First-principles data

* water-induced Si–Si bond scission in the Si(SiH3)F2-SiH3 cluster model of silicon in aqueous solution, associative pathway in pure water, 4 extra explicit H2O: B3LYP-D4/C-PCM (remark: this method missed its lab check) Gibbs free energy increase at 25 °C between the two points that define the ωB97M-V barrier 91.7 kJ/mol
* aqueous-phase Si–O bond cleavage by H2O, aided by H3PO4, in the SiO_xN_y model cluster SiF3-OSi(NH2)3, with 3 extra explicit water molecules and 1 M etchant, via an associative route: B3LYP-D4/C-PCM (remark: this method missed its lab check; another of the molecules may react from a side branch more easily) Gibbs free energy increase at 25 °C between the two points that define the ωB97M-V barrier 47.7 kJ/mol
* wet-etch reaction in which aqueous OH⁻ breaks the Ge-Ge bond of germanium modeled as a Ge(GeH3)(OH)2-GeH3 cluster, with 2 extra explicit water molecules and 1 M etchant, via an associative route: B3LYP-D4/C-PCM (remark: this method missed its lab check; ωB97M-V's barriers for Ge and SiGe are far above those from measured etch rates) Gibbs free energy increase at 25 °C between the two points that define the ωB97M-V barrier 74.4 kJ/mol
* aqueous Si-Si bond oxidation reaction SiH2(SiH3)-SiH3 + H2O2 (cluster model of silicon), with 2 extra water molecules treated explicitly, 1 mol L⁻¹ etchant, oxidation via a multistep mechanism: B3LYP-D4/C-PCM (remark: this method missed its lab check) Gibbs free energy increase at 25 °C between the two points that define the ωB97M-V barrier 122.8 kJ/mol
* Si-Si bond cleavage in Si(SiH3)(OH)2-SiH3 (a cluster model of silicon) by HF in aqueous solution, with 2 extra explicit water molecules and 1 M etchant, via an associative route: B3LYP-D4/C-PCM (remark: this method missed its lab check) Gibbs free energy increase at 25 °C between the two points that define the ωB97M-V barrier 99.3 kJ/mol
* acidic hydrolysis of Ge(OH)3-OSiH3 (model cluster for the oxide of SiGe) at its Ge–O bond using H3O⁺ in aqueous medium, with 2 extra explicit water molecules and 1 M etchant, via an associative route: B3LYP-D4/C-PCM (remark: this method missed its lab check; probably too high, as the hydronium must stay beside the bond) Gibbs free energy increase at 25 °C between the two points that define the ωB97M-V barrier 55.9 kJ/mol
* aqueous-phase Si–H scission by OH⁻ in the Si(SiH3)3-H cluster model of Si, with 2 extra explicit water molecules and 1 M etchant, via an associative route: B3LYP-D4/C-PCM (remark: this method missed its lab check) Gibbs free energy increase at 25 °C between the two points that define the ωB97M-V barrier 82.8 kJ/mol
* wet chemical oxidation of the Ge-Si bond in SiGe (cluster model GeF3-SiH3) by aqueous H2O2, with 3 extra water molecules treated explicitly, 1 mol L⁻¹ etchant, oxidation via a multistep mechanism: B3LYP-D4/C-PCM (remark: this method missed its lab check; ωB97M-V's barriers for Ge and SiGe are far above those from measured etch rates) Gibbs free energy increase at 25 °C between the two points that define the ωB97M-V barrier 51.4 kJ/mol
* the aqueous cleavage of the Si-Si bond of SiH(SiH3)2-SiH3 (a cluster model of silicon) by OH⁻, 6 further explicit waters, etchant at 1 mol/L, associative path: B3LYP-D4/C-PCM (remark: this method missed its lab check) Gibbs free energy increase at 25 °C between the two points that define the ωB97M-V barrier 83.3 kJ/mol
* acid-assisted (H3O⁺) Si–N bond breaking by H2O at SiF2-NH in the Si3N4 model ring SiF2NH(SiH2NH)3 in aqueous medium, with 3 extra explicit water molecules and 1 M etchant, via an associative route: B3LYP-D4/C-PCM (remark: this method missed its lab check; ωB97M-V's Si-N barriers are far below those from measured etch rates) Gibbs free energy increase at 25 °C between the two points that define the ωB97M-V barrier 49.3 kJ/mol
* the aqueous oxidation of the Si-Si bond of Si(SiH3)F2-SiH3 (a cluster model of silicon) by H2O2, 1 further explicit water, etchant at 1 mol/L, multistep oxidation: B3LYP-D4/C-PCM (remark: this method missed its lab check) Gibbs free energy increase at 25 °C between the two points that define the ωB97M-V barrier 106.4 kJ/mol
* aqueous cleavage of the Si-O bond of Si(CH3)2-O in the ring Si(CH3)2O(SiH2O) (a cluster model of a low-k organosilicate) by F⁻, with 3 extra explicit water molecules and 1 M etchant, via an associative route: B3LYP-D4/C-PCM (remark: this method missed its lab check) Gibbs free energy increase at 25 °C between the two points that define the ωB97M-V barrier 39.8 kJ/mol
* the aqueous cleavage of the Hf-O bond of Hf(OH)3-OSi(OH)3 (a cluster model of a silicate of Hf) by HCl, 3 further explicit waters, etchant at 1 mol/L, its parts already together, a path on which the metal first binds the new group: B3LYP-D4/C-PCM (remark: this method missed its lab check; the metal has fewer neighbors than in many solids, so may react far more easily than its film; the metal may hold too few waters; ωB97M-V's barriers on metals are below measured ones; forms with a further bridge, which can be much lower, were left out) Gibbs free energy increase at 25 °C between the two points that define the ωB97M-V barrier 83.4 kJ/mol